{"formula": "orthorhombic Co₂P", "case": "(210) surface", "xc": "r2SCAN", "remark": "on (210), nearest to Co", "energy barrier for dissociating gaseous H₂O on the surface (r²SCAN) [eV]": 0.48, "dissociation barrier of adsorbed H₂O (r2SCAN) [eV]": 0.97, "transition-state (TS) energy for H₂O splitting at the r2SCAN level [eV]": 0.48, "r²SCAN co-adsorption energy of adjacent H₂O fragments [eV]": -0.39}
{"formula": "Ti₃Ag₂B₄", "sg": "No. 164", "case": "(0001) surface", "xc": "r2SCAN", "remark": "on (0001), next to Ag", "energy barrier for dissociating gaseous H₂O on the surface (r²SCAN) [eV]": 1.27, "dissociation barrier of adsorbed H₂O (r2SCAN) [eV]": 1.56, "transition-state (TS) energy for H₂O splitting at the r2SCAN level [eV]": 1.27}
{"formula": "Pt₈Al", "sg": "No. 12", "case": "(311) surface", "xc": "r2SCAN", "remark": "on (311), with the saddle 0.30 eV below the gas", "energy barrier for dissociating gaseous H₂O on the surface (r²SCAN) [eV]": 0.00}
{"formula": "LiNi₂Ge₂", "sg": "No. 164", "case": "(112̄0) surface", "xc": "r2SCAN", "remark": "on (11−20), with the saddle 0.27 eV below the gas", "energy barrier for dissociating gaseous H₂O on the surface (r²SCAN) [eV]": 0.00}
{"formula": "IrCd4", "sg": "Im-3m", "case": "(110) surface", "xc": "r2SCAN", "remark": "on (110), O nearest to Cd, H to Ir", "energy barrier for dissociating gaseous H₂O on the surface (r²SCAN) [eV]": 0.32, "dissociation barrier of adsorbed H₂O (r2SCAN) [eV]": 0.63, "transition-state (TS) energy for H₂O splitting at the r2SCAN level [eV]": 0.32}
{"formula": "Mg₄Ir₇Ge₆", "sg": "No. 229", "case": "(111) surface", "xc": "r2SCAN", "remark": "on (111), with the saddle 0.22 eV below the gas", "energy barrier for dissociating gaseous H₂O on the surface (r²SCAN) [eV]": 0.00}
{"formula": "Ti₃Co₄Ga", "sg": "No. 166", "case": "(112̄0) surface", "xc": "r2SCAN", "remark": "on (11−20), with the saddle 0.54 eV below the gas", "energy barrier for dissociating gaseous H₂O on the surface (r²SCAN) [eV]": 0.00}
{"formula": "LaAgO₂", "sg": "No. 166", "case": "(011̄2) surface", "xc": "r2SCAN", "remark": "on (01−12), with the saddle 0.55 eV below the gas", "energy barrier for dissociating gaseous H₂O on the surface (r²SCAN) [eV]": 0.00}
{"formula": "Mo₃S₃Br", "sg": "No. 148", "case": "(101̄1) surface", "xc": "r2SCAN", "remark": "on (10−11), nearest to Mo and S", "energy barrier for dissociating gaseous H₂O on the surface (r²SCAN) [eV]": 0.19, "dissociation barrier of adsorbed H₂O (r2SCAN) [eV]": 1.08, "transition-state (TS) energy for H₂O splitting at the r2SCAN level [eV]": 0.19, "r²SCAN co-adsorption energy of adjacent H₂O fragments [eV]": 0.08}
{"formula": "WGe", "sg": "P4/mmm", "case": "(001) surface", "xc": "r2SCAN", "remark": "on the second side of (001), next to Ge", "energy barrier for dissociating gaseous H₂O on the surface (r²SCAN) [eV]": 0.27, "dissociation barrier of adsorbed H₂O (r2SCAN) [eV]": 0.54, "transition-state (TS) energy for H₂O splitting at the r2SCAN level [eV]": 0.27, "r²SCAN co-adsorption energy of adjacent H₂O fragments [eV]": -0.74}
{"formula": "CoNi₉", "sg": "No. 63", "case": "(010) surface", "xc": "r2SCAN", "remark": "on the Ni side of (010), next to Ni", "energy barrier for dissociating gaseous H₂O on the surface (r²SCAN) [eV]": 0.21, "dissociation barrier of adsorbed H₂O (r2SCAN) [eV]": 0.75, "transition-state (TS) energy for H₂O splitting at the r2SCAN level [eV]": 0.21, "r²SCAN co-adsorption energy of adjacent H₂O fragments [eV]": -0.79}
{"formula": "Ti₃Ag₂N₂", "sg": "No. 166", "case": "(0001) surface", "xc": "r2SCAN", "remark": "on (0001), next to Ag", "energy barrier for dissociating gaseous H₂O on the surface (r²SCAN) [eV]": 1.17, "dissociation barrier of adsorbed H₂O (r2SCAN) [eV]": 1.47, "transition-state (TS) energy for H₂O splitting at the r2SCAN level [eV]": 1.17}
{"formula": "HfNbC₂", "sg": "No. 129", "case": "(110) surface", "xc": "r2SCAN", "remark": "on (110), with the saddle 0.39 eV below the gas", "energy barrier for dissociating gaseous H₂O on the surface (r²SCAN) [eV]": 0.00}
{"formula": "W₃Ge", "sg": "No. 129", "case": "(001) surface", "xc": "r2SCAN", "remark": "on (001), next to Ge", "energy barrier for dissociating gaseous H₂O on the surface (r²SCAN) [eV]": 0.65, "dissociation barrier of adsorbed H₂O (r2SCAN) [eV]": 0.80, "transition-state (TS) energy for H₂O splitting at the r2SCAN level [eV]": 0.65, "r²SCAN co-adsorption energy of adjacent H₂O fragments [eV]": -0.31}
{"formula": "Ti2AuB", "sg": "Cmcm", "case": "(010) surface", "xc": "r2SCAN", "remark": "on (010), next to Au", "energy barrier for dissociating gaseous H₂O on the surface (r²SCAN) [eV]": 0.94, "dissociation barrier of adsorbed H₂O (r2SCAN) [eV]": 1.22, "transition-state (TS) energy for H₂O splitting at the r2SCAN level [eV]": 0.94, "r²SCAN co-adsorption energy of adjacent H₂O fragments [eV]": 0.39}
{"formula": "Hf5BN4", "sg": "I4/m", "case": "(001) surface", "xc": "r2SCAN", "remark": "on (001), with the saddle 0.62 eV below the gas", "energy barrier for dissociating gaseous H₂O on the surface (r²SCAN) [eV]": 0.00}